La2YScO6 in P21/c, #14, free holes; HSE06 + spin-orbit coupling; Seebeck coefficient at 600 K and a carrier concentration of 1e+18 cm⁻³ 807 μV/K; Seebeck coefficient at 600 K and a carrier concentration of 1e+19 cm⁻³ 609 μV/K; Seebeck coefficient at 600 K and a carrier concentration of 1e+20 cm⁻³ 411 μV/K; Seebeck coefficient at 600 K and a carrier concentration of 1e+21 cm⁻³ 217 μV/K
half-Heusler ZrRhSb, electron transport; r2SCAN + spin-orbit coupling (remark: The undoped crystal's own electrons and holes change the coefficient by 10 μV/K or more up to 10¹⁸ per cm³ at 900 K, and the second set's often at heavier doping and lower temperature too. Those values hang on the gap, and on giving electrons and holes the same relaxation time. HSE06 gives these bands a gap of 1.49 eV); Seebeck coefficient at 300 K and a carrier concentration of 1e+18 cm⁻³ -656 μV/K; Seebeck coefficient at 300 K and a carrier concentration of 1e+19 cm⁻³ -458 μV/K; Seebeck coefficient at 300 K and a carrier concentration of 1e+20 cm⁻³ -263 μV/K; Seebeck coefficient at 300 K and a carrier concentration of 1e+21 cm⁻³ -98 μV/K